DFT results

niobium dioxide (NbO2) [P21/c] by DFT-r2SCAN → electron effective mass along b 0.42 m_0, conduction-band effective mass at 25° from the a axis 0.64 m_0, effective mass of electrons at an angle of 25° to the normal of the ab plane 1.3 m_0 [observed: NbO2 (I41/a): electron mass = 13 m_e]
Rb2HgZr3O8 [R3m] by DFT-r2SCAN → electron effective mass in the ab plane 0.49 m_0, c-axis electron effective mass 1.0 m_0
Li2ThSnBr8 [P-1] by r²SCAN+rVV10 → c-axis electron effective mass 0.78 m_0, me* at 7° from the (010) plane normal 16 m_0
Ba2LaGaTe5 [P-1] by r²SCAN+rVV10 → electron effective mass at 2° from the b axis 0.34 m_0, me* (11° from a*) 0.53 m_0, effective mass of electrons at an angle of 7° to the normal of the ab plane 1.4 m_0
Cs3Pr2YSe6 [C2/m] by r²SCAN+rVV10 → electron effective mass along b 0.46 m_0, electron effective mass along [100] 0.46 m_0, effective electron mass along c* 0.61 m_0
CsLiFe2Cl6 [P1] by r²SCAN+U+rVV10 → electron effective mass along [100] 18 m_0
BiGaTe3 [P21/m] by r²SCAN+rVV10 → me* (6° from a*) 0.15 m_0, electron effective mass along b 0.18 m_0, electron effective mass in a direction tilted 6 degrees from the c axis 1.4 m_0
Ba3CaSi2 [Ibam] by DFT-r2SCAN → electron effective mass along [100] 0.13 m_0, c-axis electron effective mass 0.15 m_0, electron effective mass along b 1.1 m_0
PbAlAtO6 [P312] by DFT-r2SCAN → electron effective mass in the ab plane 0.57 m_0, c-axis electron effective mass 0.34 m_0
Li2PbZnO4 [P2/m] by DFT-r2SCAN → electron effective mass along b 0.38 m_0, conduction-band effective mass at 8° from the a axis 0.39 m_0, effective mass of electrons at an angle of 8° to the normal of the ab plane 0.43 m_0
CsAcSnS3 [P21/m] by r²SCAN+rVV10 → electron effective mass along b 0.20 m_0, conduction-band effective mass at 9° from the a axis 5.9 m_0, effective mass of electrons at an angle of 9° to the normal of the ab plane 13 m_0
Rb3Mn2I2Br5 [I4/mmm] by r²SCAN+U+rVV10 → electron effective mass in the ab plane 0.34 m_0, c-axis electron effective mass 1.4 m_0
Ba2SiSe4 [P21/m] by r²SCAN+rVV10 → electron effective mass along b 0.51 m_0, electron effective mass in a direction tilted 25 degrees from the c axis 0.52 m_0, me* (25° from a*) 2.5 m_0
NaH2I [Pmmn] by r²SCAN+rVV10 → electron effective mass along [100] 0.33 m_0, electron effective mass along b 0.33 m_0, c-axis electron effective mass 0.59 m_0
Na2MnPd2O6 [C2/m] by r²SCAN+U → electron effective mass m* parallel to the reciprocal axis a* 1.4 m_0, electron effective mass along b 1.6 m_0, c-axis electron effective mass 2.9 m_0
C2H3Cl3GaN [Pnma] by r²SCAN+rVV10 → electron effective mass along b 0.83 m_0, c-axis electron effective mass 1.2 m_0, electron effective mass along [100] 1.5 m_0